{"formula": "amorphous In-Zn oxide (In:Zn = 5:1)", "case": "In atom (bonded to 5 O; 3.03 Å from the defect) at interstitial H (charge -1; as a hydroxyl; nearest metals Zn at 2.3 Å, Zn at 2.6 Å, In at 2.7 Å, In at 2.7 Å and In at 3.0 Å)", "xc": "HSE06 on r2SCAN geometries", "remark": "such values missed their lab check, which had only other elements; a learned potential made the glass; it may ionize in a larger cell; metals trap two of the electrons, and in HSE06 such forms are almost never as stable as charge +1; includes a lasting rearrangement of the glass", "QCC C_Q for In-115 [MHz]": 326}
{"formula": "amorphous indium gallium oxide with an atomic In:Ga ratio of 2:1", "case": "In atom (bonded to 5 O and 1 H; to 6 O without the defect; 2.21 Å from the defect) at an O vacancy holding one H (charge +1; as H on metal; the missing O was bonded to 2 In and 2 Ga; nearest metals Ga at 1.8 Å, In at 2.2 Å, Ga at 2.3 Å, In at 2.4 Å and Ga at 3.4 Å)", "xc": "DFT-r2SCAN", "remark": "such values missed their lab check, which had only other elements; a learned potential made the glass; the structure isn't a minimum in HSE06", "QCC C_Q for In-115 [MHz]": -186, "η_Q": 0.58}
{"formula": "amorphous In-Zn oxide (In:Zn = 2:1)", "case": "In atom (bonded to 6 O at 2.13 to 2.27 Å), defect-free, quenched sample 4", "xc": "r2SCAN with semicore states", "remark": "such values missed their lab check, which had only other elements; a learned potential made the glass", "QCC C_Q for In-115 [MHz]": 209}